First-principles data

MgCr2O4 in Cmcm
functional: B3LYP
spin moment of Cr: 2.40 μB
experiment: MgCr2O4 (phase not stated): ordered moment = 2.63 μB (for Cr, 4.2 K)